K4AgAuP2 [C2/m] by r2SCAN+rVV10 → E_f -0.51 eV per atom
Ru2Ir [Cm], 99Ru Mössbauer spectroscopy by DFT-r2SCAN → average Mössbauer isomer shift (IS) referenced to ruthenium metal -0.06 mm/s
ZrMn6Fe6 [Cm] by DFT-r2SCAN → intraband plasma frequency 2.52 eV, √⟨v_F²⟩ 2.53 ×10⁵ m/s, product of electrical resistivity ρ and carrier mean free path λ 22.0 ×10⁻¹⁶ Ω m², minimum plasma frequency 2.35 eV, maximum plasma frequency 2.70 eV, best-axis ρλ 19.9 ×10⁻¹⁶ Ω m²
K2TeI4Cl2 [C2/m] by r2SCAN+rVV10 shifted to the HSE06 gap → refractive index in the long-wavelength limit 2.38, high-frequency dielectric constant ε_∞ 5.68, n(589 nm) 2.84, birefringence Δn at long wavelengths 0.454, Δn at 589 nm 0.950, threshold energy for direct absorption of 1 per micrometer 2.40 eV
La2AuC2 [C2/c] by DFT-r2SCAN → mean Bader charge on lanthanum atoms 1.67 e, mean Bader charge on gold atoms -1.19 e, mean Bader charge on carbon atoms -1.07 e
Bi2SnSe4 [Cmcm] by r2SCAN+rVV10 → mean Bader charge on bismuth atoms 1.15 e, mean Bader charge on tin atoms 0.98 e, mean Bader charge on selenium atoms -0.82 e
Ba2ScPt4Sn3 [P-4m2] by DFT-r2SCAN → C_abs/V of a small sphere in water (400–700 nm) 22 μm²/μm³, C_abs/V of a small sphere in water (700–1350 nm) 7.6 μm²/μm³
Ba4Bi2O [I4mm] by r2SCAN+rVV10 → E_f -1.73 eV per atom
Cu7Ag2 [I4/mmm] by DFT-r2SCAN → intraband plasma frequency 8.55 eV, √⟨v_F²⟩ 11.2 ×10⁵ m/s, product of electrical resistivity ρ and carrier mean free path λ 7.65 ×10⁻¹⁶ Ω m², minimum plasma frequency 8.23 eV, maximum plasma frequency 8.70 eV, best-axis ρλ 7.19 ×10⁻¹⁶ Ω m²
CaAl4 [I4/mmm] by DFT-r2SCAN → product of resistivity and electron mean free path along the least favourable axis 39.3 ×10⁻¹⁶ Ω m²
Ba2Pd4InAs3 [P-4m2] by DFT-r2SCAN → average Bader volume per Ba atom 24.7 Å^3, average Bader volume per Pd atom 20.7 Å^3, average Bader volume per In atom 20.3 Å^3, average Bader volume per As atom 21.8 Å^3
Fe5Pt6Ge [Immm] by DFT-r2SCAN → product of resistivity and electron mean free path along the least favourable axis 15.8 ×10⁻¹⁶ Ω m², transport spin polarization P_t 57 %
BaIrP [Cmce] by DFT-r2SCAN → barium 5d density of states at the Fermi energy per eV per barium atom 0.31, iridium 5d density of states at the Fermi energy per eV per iridium atom 0.37, phosphorus 3p density of states at the Fermi energy per eV per phosphorus atom 0.26
CaPtCuSi2 [I-4m2] by DFT-r2SCAN → CIE L* 74, CIELAB a* (+ red, − green) 7, b* value 12, C* 14
skutterudite Rh2Ge3Se3 by DFT-r2SCAN → elastic stiffness C11 199 GPa, elastic stiffness C12 62.4 GPa, elastic stiffness C13 68.9 GPa, elastic stiffness C33 195 GPa, elastic stiffness C44 71.7 GPa, elastic stiffness C14 6.4 GPa
LiLaPH [P4/nmm] by r2SCAN shifted to the HSE06 gap → refractive index in the long-wavelength limit 3.18, high-frequency dielectric constant ε_∞ 10.1, n(589 nm) 4.14, birefringence Δn at long wavelengths 0.009, Δn at 589 nm 0.800, threshold energy for direct absorption of 1 per micrometer 1.17 eV